Simulation summary

CaYCuTe3 [P21/m], (010) surface, 6.3 Å film
functional: HSE06
surface energy: 0.7 J/m²

TiTaB3 (titanium tantalum boride) [#63], (001) facet, 9.2 Å film
functional: HSE06
remark: doubtful: it includes the strain energy of another functional's geometry
surface energy: 4.0 J/m²